ferroelectric orthorhombic hafnium oxide, (C_O–C_O) defect complex, most stable configuration of each charge state by DFT-HSE06 (remark: not checked against measurements) → formation energy change ΔE_form of the defect in charge state 0 for a -1.5% hydrostatic change in cell volume 142 meV, formation energy change ΔE_form of the defect in charge state 0 for a +1.5% hydrostatic change in cell volume -143 meV, change in defect formation energy at -2% biaxial strain in the (001) plane for charge state 0 700 meV, change in defect formation energy at +2% biaxial strain in the (001) plane for charge state 0 -707 meV, formation energy relative to the unstrained crystal at -1% strain under [100] uniaxial stress, defect charge 0 136 meV, formation energy relative to the unstrained crystal at +1% strain under [100] uniaxial stress, defect charge 0 -143 meV